1. bare Co(0001), MoO2Cl2 adsorbed on a full inhibitor layer of (dimethylamino)trimethylsilane (bound by SiMe3(NMe2) → SiC5H14N* + ½ H2; 2.0 per nm²), 1.47 nm² cell: r²SCAN+rVV10 d_min(Mo_molecule–Co_surface) 2.46 angstrom, Δz of the precursor's Mo from the undisturbed layer's top heavy atom, positive above it -3.1 angstrom, net charge of the adsorbed molecule by Bader charge analysis -1.28 e
2. a-GaZnO (Ga:Zn = 2:1), Ga atom (neighbours O at 1.89, 1.92, 1.94 and 2.03 Å; nearest metal Ga at 2.96 Å; 1.88 Å from the defect) with the most spin in its sphere at an O vacancy (charge +1; the missing O was bonded to 3 Ga; nearest metals Ga at 1.6 Å, Ga at 1.8 Å, Ga at 1.9 Å, Ga at 3.3 Å and Zn at 3.5 Å): DFT-r2SCAN (remark: a learned potential made the glass; it may ionize in a larger cell; this form is never the stable one in HSE06) integrated s spin density within the atom's PAW sphere 0.070 electrons, atomic p spin population (PAW sphere) 0.059 electrons, d-projected spin population within the atomic PAW sphere 0.015 electrons